Calculated properties

Within r²SCAN+rVV10, Nb3TaO8 (space group Pmmm) is found to have a DOS within ~0.4 eV of EF of 0.428 states/eV per atom.